DFT results

We ran PBEsol on tetragonal YLa₄Se₅ (001) [I4/m, no. 87] (9.0 Å film) and found that its surface energy γ is 0.55 J/m².
When a neutral interstitial N atom (Nᵢ) in tetragonal Zn₂NbTi [P4/mmm, no. 123] (32-atom cell, from the pure elements) is calculated with r²SCAN, the defect formation energy is -1.83 eV.
We ran PBEsol+DMFT on a neutral Co-on-Pd antisite (Co_{Pd}) in cubic PdCo₃N [Pm-3m, no. 221] (35-atom cell) and found that its largest long-lived d-shell local moment in the paramagnetic state is 1.776 Bohr magnetons and its maximum equal-time d-shell moment is 1.952 Bohr magnetons.
When a W atom occupying a vanadium lattice site (W_{V}) in monoclinic V₂CaO₆ [C2/m, no. 12] (1 in 6) is calculated with WC, the cell spin magnetic moment is 1 Bohr magnetons and the highest spin magnetic moment among all atomic sites is 0.259 Bohr magnetons.
When hexagonal SnRh₂Ba (10-10) [P6₃/mmc, no. 194] (7.9 Å film) is calculated with BLYP, the computed band gap is 0.00 eV.
When a neutral P vacancy (5-fold site) in PaP2 [P4/nmm] (24-atom cell, P-rich) is calculated with r²SCAN, the defect formation energy is 3.25 eV.
When MnNiS4 [C2/m] is calculated with rev-vdW-DF2, the ΔE_f is -0.53 eV/atom.
When hexagonal Rh₃ZrGe₂ (10-10) [P6₃/mmc, no. 194] (11.0 Å film) is calculated with LDA, the E_vac − E_F is 4.90 eV.